First-principles data

Within SevenNet-0 (machine-learned potential), A7 Sb ((0001) plane strained biaxially by +1%) is found to have a minimum optical phonon frequency ω_min at the Γ point (imaginary modes negative) of 92.89 cm-1.

Within PET-MAD-S 1.6 (machine-learned potential), F5Mo2N5Sn2 (Pm, monoclinic) is found to have a minimum optical phonon frequency ω_min at the Γ point (imaginary modes negative) of -585.4 cm-1.

GePd8Si7 (Pm, monoclinic) was studied in PET-OMat-S (machine-learned potential), where its minimum optical phonon frequency ω_min at the Γ point (imaginary modes negative) equals 65.42 cm-1.

Within DFT (PBE), half-Heusler PdSnZr ((111) plane strained biaxially by +0.75%) is found to have a minimum optical phonon frequency ω_min at the Γ point (imaginary modes negative) of 163.9 cm-1.

Within PET-OMat-S (machine-learned potential), Al3N2P (Imm2, orthorhombic) is found to have a minimum optical phonon frequency ω_min at the Γ point (imaginary modes negative) of 189.8 cm-1.

Within MACE-MPA-0 (machine-learned potential), Mg2STe (P3m1, trigonal) is found to have a minimum optical phonon frequency ω_min at the Γ point (imaginary modes negative) of 66.83 cm-1.

wurtzite CdSe ((0001) plane strained biaxially by +0.8%) was studied in bond-order (force field), where its minimum optical phonon frequency ω_min at the Γ point (imaginary modes negative) equals 54.04 cm-1.

Within DFT (PBEsol), GeO8Si3 (Immm, orthorhombic) ((010) plane strained biaxially by -1.5%) is found to have a minimum optical phonon frequency ω_min at the Γ point (imaginary modes negative) of 187.5 cm-1.

Within DFT (PBEsol), a two-dimensional (2D) nanosheet of AlSbSe2Te is found to have a minimum optical phonon frequency ω_min at the Γ point (imaginary modes negative) of 36.59 cm-1.

Within MACE-MPA-0+D3(BJ) (machine-learned potential), InN2Y (P-4m2, tetragonal) is found to have a minimum optical phonon frequency ω_min at the Γ point (imaginary modes negative) of 124.1 cm-1.

MgSe2Zn (P3m1, trigonal) (-0.5% strain applied along the [1-100] axis) was studied in MACE-MPA-0 (machine-learned potential), where its minimum optical phonon frequency ω_min at the Γ point (imaginary modes negative) equals 51.42 cm-1.

AlO6V3 (R3, rhombohedral) was studied in SevenNet-0 (machine-learned potential), where its minimum optical phonon frequency ω_min at the Γ point (imaginary modes negative) equals 146.5 cm-1.

Within PET-OMat-S (machine-learned potential), RhSb3 (Im-3, cubic) is found to have a minimum optical phonon frequency ω_min at the Γ point (imaginary modes negative) of 70.68 cm-1.

HfO4Pb (Cmmm, orthorhombic) was studied in DFT (PBE), where its minimum optical phonon frequency ω_min at the Γ point (imaginary modes negative) equals 91.88 cm-1.

Hg2S3SeZn2 (P3m1, trigonal) was studied in revPBE+D3(BJ), where its minimum optical phonon frequency ω_min at the Γ point (imaginary modes negative) equals 17.41 cm-1.

Within SevenNet-0 (machine-learned potential), B2 NiGa (Pm-3m) (-2% biaxial strain in the (110) plane) is found to have a minimum optical phonon frequency ω_min at the Γ point (imaginary modes negative) of 164.8 cm-1.

HfIP (P3m1, trigonal) was studied in DFT-LDA, where its minimum optical phonon frequency ω_min at the Γ point (imaginary modes negative) equals 84.82 cm-1.

Within DFT (PBEsol), zinc-blende GaP (F-43m) (+4.5% shear strain between [110] and [001]) is found to have a minimum optical phonon frequency ω_min at the Γ point (imaginary modes negative) of 348.4 cm-1.

Within PET-OMAD-S (machine-learned potential), Al4PtTi3 (Pm, monoclinic) is found to have a minimum optical phonon frequency ω_min at the Γ point (imaginary modes negative) of 100.2 cm-1.

wurtzite CSi (-1% strain applied along the [11-20] axis) was studied in GFN1-xTB (tight binding), where its minimum optical phonon frequency ω_min at the Γ point (imaginary modes negative) equals 233.1 cm-1.

NbMo (Cmmm) (-3% biaxial strain in the (001) plane, other dimensions held) was studied in DFT-LDA (remark: doubtful: differences from other cells or methods may come from unequal k-meshes, smearings or other settings), where its minimum optical phonon frequency ω_min at the Γ point (imaginary modes negative) equals 197.9 cm-1.

A two-dimensional (2D) nanosheet of MoSe2 (in the unit cell of MoS2) was studied in DFT (PBE), where its minimum optical phonon frequency ω_min at the Γ point (imaginary modes negative) equals 162.9 cm-1.

Within EAM (force field), TaMo5 (P2/m) is found to have a minimum optical phonon frequency ω_min at the Γ point (imaginary modes negative) of 101.0 cm-1.

Within DFT (r2SCAN), Al2PSb (R3m, rhombohedral) (P = 2 GPa) is found to have a minimum optical phonon frequency ω_min at the Γ point (imaginary modes negative) of 76.25 cm-1.

Within DFT (PBEsol), AlIn2P3 (Imm2, orthorhombic) is found to have a minimum optical phonon frequency ω_min at the Γ point (imaginary modes negative) of 68.34 cm-1.

HfSSi (P4/nmm, tetragonal) (in the unit cell of HfSiSe) was studied in r2SCAN+rVV10, where its minimum optical phonon frequency ω_min at the Γ point (imaginary modes negative) equals 92.25 cm-1.

alpha-OSn (under biaxial strain of +1.5% in the (001) plane, other dimensions fixed) was studied in optB88-vdW, where its minimum optical phonon frequency ω_min at the Γ point (imaginary modes negative) equals 91.55 cm-1.

Within GFN1-xTB (tight binding), wurtzite SiGe (P63mc) (+1% uniaxial strain along [1-100]) is found to have a minimum optical phonon frequency ω_min at the Γ point (imaginary modes negative) of 62.40 cm-1.

Within PET-OMat-S (machine-learned potential), L12 Cu3Pd ((001) plane strained biaxially by -2%) is found to have a minimum optical phonon frequency ω_min at the Γ point (imaginary modes negative) of 136.4 cm-1.

Within PBE+D3(BJ), BiBr4Li (C2/m, monoclinic) is found to have a minimum optical phonon frequency ω_min at the Γ point (imaginary modes negative) of 49.02 cm-1.

Within SevenNet-l3i5 (machine-learned potential), Fe2Y (P63/mmc, hexagonal) is found to have a minimum optical phonon frequency ω_min at the Γ point (imaginary modes negative) of 77.65 cm-1.

HfMo2Si8Ti (Pm, monoclinic) was studied in SevenNet-l3i5 (machine-learned potential), where its minimum optical phonon frequency ω_min at the Γ point (imaginary modes negative) equals 90.84 cm-1.